First-principles data

When Re3Pt5 [Cmmm] is calculated with DFT-PBEsol, the bulk modulus B is 329 GPa.

When Zn2SnGeAs4 [Aem2] is calculated with PET-OMat-S (machine-learned potential), the bulk modulus B is 53 GPa.

When Cs2ZnI4 [P21/m] (on the lattice of Cs2CdI4) is calculated with PET-MAD-S 1.6+D3(BJ) (machine-learned potential), the bulk modulus B is 7 GPa.

When Rb2GeBr2I2 [I4/mmm] is calculated with PET-OMAD-S (machine-learned potential), the bulk modulus B is 16 GPa.

We ran SG4 on CaYPTe [R3m] and found that its bulk modulus B is 60 GPa.

We ran DFT-PBEsol on wurtzite InP [P63mc] and found that its bulk modulus B is 67 GPa. Measurements on InP (F-43m) find a bulk modulus of 72.47 GPa.

We ran DFT (LDA) on L12 VPt3 and found that its bulk modulus B is 293 GPa.

We ran PET-MAD-S 1.6 (machine-learned potential) on K2TaBr6 [Fm-3m] and found that its bulk modulus B is 15 GPa.